crystal, symmetry, system, functional, result
AlCuOSe, P4/nmm, under 0.5 GPa, TPSS, electronic DOS in a window of about ±0.2 eV centered on the Fermi energy 0.225 states/eV per atom
CoNi7, P-6m2, -, DFT-r2SCAN, electronic DOS in a window of about ±0.2 eV centered on the Fermi energy 1.487 states/eV per atom; near-E_F spin polarization -81.58 %; largest on-site spin moment 2.055 μB; orbital contribution to the magnetic moment of the most magnetic element 0.087 μB
Ga4Fe2Sc, I4/mmm, under 6 GPa, DFT-r2SCAN, electronic DOS in a window of about ±0.2 eV centered on the Fermi energy 0.394 states/eV per atom; near-E_F spin polarization -24.10 %; largest on-site spin moment 2.288 μB
ZrNi2Sb, P63/mmc, -, HSE12, electronic DOS in a window of about ±0.2 eV centered on the Fermi energy 0.409 states/eV per atom
SeTe, C2/m, -, DFT (LDA), electronic DOS in a window of about ±0.2 eV centered on the Fermi energy 0.303 states/eV per atom; average Fermi velocity 7.810 10⁵ m/s
SnCr2Nb6, Imm2, "biaxially strained by +3% in the (001) plane, cell otherwise fixed", WC, electronic DOS in a window of about ±0.2 eV centered on the Fermi energy 1.113 states/eV per atom
AlB2-type MoB2, -, biaxially strained by +1.5% in the (11-20) plane, WC, electronic DOS in a window of about ±0.2 eV centered on the Fermi energy 0.505 states/eV per atom; average Fermi velocity 6.284 10⁵ m/s; E_strain 7.503 meV/atom; mean in-plane stress σ_∥ (positive = tensile) 9.132 GPa
In5RhHf, P4/mmm, -, r2SCAN+rVV10, electronic DOS in a window of about ±0.2 eV centered on the Fermi energy 0.370 states/eV per atom